| Compound | System | Functional | Remark | Result |
|---|---|---|---|---|
| transition state for gas-phase ligand exchange between WF6 and SiCl4 to give WClF5 and SiCl3F | singlet pathway | ωB97X-D3(BJ) | - | W-F distance (breaking bond) 2.17 Å; W-F Mayer bond order (breaking bond) 0.37; Si-Cl distance (breaking bond) 2.33 Å; Si-Cl Mayer bond order (breaking bond) 0.65; W-Cl distance (forming bond) 2.50 Å; W-Cl Mayer bond order (forming bond) 0.65 |
| the gas-phase dissociative electron attachment e⁻ + InH2(NHMe) → InH2 + NHMe⁻ | - | B2GP-PLYP-D3(BJ)//ωB97X-D3(BJ) | not checked against measurements | thermochemical threshold energy at 0 K 2.64 eV |
| [RuF5(OH)]³⁻(aq) | octahedral, S = 1/2 | B3LYP-D4/C-PCM with no outer waters | - | highest harmonic wavenumber 3745 cm-1 |
| monoclinic HfO2 | substitutional C impurity at the O site (CO), global-minimum configuration found for each charge state | DD-r2SCAN | not checked against measurements | transition level above valence band (+3/+1) 3.27 eV; pressure coefficient of the transition level's height above the valence band (+3/+1) 15 meV/GPa; pressure coefficient of the transition level's depth below the conduction band (+3/+1) -8 meV/GPa |